First-principles data

Q: What does self-consistent phonons (a learned potential corrected by r2SCAN, on DFT's structure as the potential relaxed it when warm) give for cubic Na8Li(CN2)3(N3)3 (space group Pm-3m) (temperature: 10)?
A: The lowest static frequency in the superlattice at 10 K by SCPH in a potential corrected to r2SCAN is 53 cm⁻¹, the static frequency of the softest mode that doubles the cell at 10 K by SCPH in a potential corrected to r2SCAN is 53 cm⁻¹, the static frequency of the lowest optical mode at Γ at 10 K by SCPH in a potential corrected to r2SCAN is 71 cm⁻¹, the anharmonicity σ, with zero-point motion, at 10 K by SCPH in a potential corrected to r2SCAN is 0.22, the volume at 10 K by SCPH in a potential corrected to r2SCAN is 13.21 Å³ per atom and the vibrational free energy at 10 K by SCPH in a potential corrected to r2SCAN is 88.6 meV per atom.